crystal & space group & case & theory & density of states within about 0.2 eV of the Fermi level [states/eV per atom] \\
\hline
Ti6AuGa5 & Immm & (001) surface, 5.9 Å film & r²SCAN+SOC & 1.113 \\